Computed values

compound & symmetry & case & method & remark & result \\
\hline
Ti$_2$Pt$_2$SnSi & Pm & boron-for-silicon substitution, site 1a at 0.25 0 0.24, in the growth that favours it most & r2SCAN with HSE06 band edges & - & ΔE$_f$(q = +1) with the Fermi energy at the VBM 3.08 eV; ΔE$_f$(q = 0) with the Fermi energy at the VBM 3.20 eV; ΔE$_f$(q = -1) with the Fermi energy at the VBM 3.35 eV \\
Cs$_3$IO$_5$ & Cmcm & sulfur-for-oxygen substitution, site 8g at 0.19 0.75 0.25, in equilibrium with the phases into which the crystal would decompose & r2SCAN with HSE06 band edges & further charges may be stable & ΔE$_f$(q = +1) with the Fermi energy at the VBM 7.00 eV; ΔE$_f$(q = 0) with the Fermi energy at the VBM 8.66 eV \\
CuGeAsS & R3m & magnesium-for-copper substitution, in the growth that favours it most & r2SCAN with HSE06 band edges & - & ΔE$_f$(q = +1) with the Fermi energy at the VBM 0.61 eV; ΔE$_f$(q = 0) with the Fermi energy at the VBM 0.98 eV \\
CaAgP & P-62m & sulfur-for-phosphorus substitution, site 2d at 1/3 2/3 0.5, in the growth that favours it most & r2SCAN with HSE06 band edges & - & ΔE$_f$(q = +1) with the Fermi energy at the VBM 1.44 eV; ΔE$_f$(q = 0) with the Fermi energy at the VBM 1.59 eV \\
SrCuTeF & P4/nmm & copper-site vacancy, in the growth that favours it most & r2SCAN with HSE06 band edges & - & ΔE$_f$(q = 0) with the Fermi energy at the VBM 0.47 eV; ΔE$_f$(q = -1) with the Fermi energy at the VBM 0.56 eV \\
In$_2$MoO$_4$(TeO$_3$)$_2$ & P2$_1$/c & tin-for-indium substitution, site 4e at 0.18 0.74 0.13, in the growth that favours it most & r2SCAN+rVV10 with HSE06 band edges & - & ΔE$_f$(q = +1) with the Fermi energy at the VBM -1.78 eV; ΔE$_f$(q = 0) with the Fermi energy at the VBM 1.16 eV; ΔE$_f$(q = -1) with the Fermi energy at the VBM 4.88 eV \\
double perovskite Ba2MgWO6 & Fm-3m & K on Ba's site, in the growth that favours it most & r2SCAN with HSE06 band edges & further charges may be stable & ΔE$_f$(q = +1) with the Fermi energy at the VBM 1.70 eV; ΔE$_f$(q = 0) with the Fermi energy at the VBM 1.51 eV; ΔE$_f$(q = -1) with the Fermi energy at the VBM 2.30 eV \\
Al$_2$Se$_3$ & Cc & dysprosium-for-aluminum substitution, site 4a at 0.03 0.25 0.5, in the growth that favours it most & r2SCAN+rVV10 with HSE06 band edges & - & ΔE$_f$(q = +2) with the Fermi energy at the VBM 1.51 eV; ΔE$_f$(q = +1) with the Fermi energy at the VBM 1.19 eV; ΔE$_f$(q = 0) with the Fermi energy at the VBM 1.53 eV; ΔE$_f$(q = -1) with the Fermi energy at the VBM 4.48 eV; ΔE$_f$(q = -2) with the Fermi energy at the VBM 7.12 eV; ΔE$_f$(q = -3) with the Fermi energy at the VBM 10.67 eV \\